{"compound": "diamond cubic Si", "space_group": "Fd-3m, #227", "system": "point defect Re_i, charge -1, spin 1, about Td symmetry, nucleus: Si with 4 Si at 2.31 to 2.35 Å, 4.76 Å from the atom with the most spin, mean of 4 alike", "method": "DD-PBE0 on HSE06 geometries", "remark": "sensitive to the k-mesh", "N↑ − N↓ in the atom's Voronoi cell [electrons]": 0.015}
{"compound": "4H-SiC", "system": "point defect Fe_Si, 4H polytype, charge +2, spin 1, on the hexagonal site of Si, about C3v symmetry, nucleus: Si with 4 C at 1.87 to 1.93 Å, 3.11 Å from the atom with the most spin, mean of 3 alike", "method": "r2SCAN on HSE06 geometries", "remark": "may be spin-contaminated", "N↑ − N↓ in the atom's Voronoi cell [electrons]": 0.013}